harmonic transition-state theory on RPBE//rev-vdW-DF2 predicts that the reaction Ir(EtCp)(chd)* + O* → Ir(cyclo[C(CH2CH2)CHCHCHCH])(chd)* + OH* on Ir(100) (chd: 1,3-cyclohexadiene) (remark: an adsorbed state has a lower form, perhaps behind a barrier) has a lg(k_f/s⁻¹) at 200 °C, site-normalised, unit coverages of -4.7, a lg(k_f/s⁻¹) at 300 °C, site-normalised, unit coverages of -1.7 and a lg(k_f/s⁻¹) at 400 °C, site-normalised, unit coverages of 0.4.
DD-PBE0 gives interstitial H in amorphous SnO2 (mean over sites) (remark: a learned potential made the glass; not checked against measurements; some of its traps are shallow in r2SCAN, and may ionise in a larger cell) a transition level ε(1-/1+) measured down from the CBM of -0.51 eV and an energy separation E_C − E_T for the +1/-1 transition, each charge state having made any downhill hop of -0.52 eV.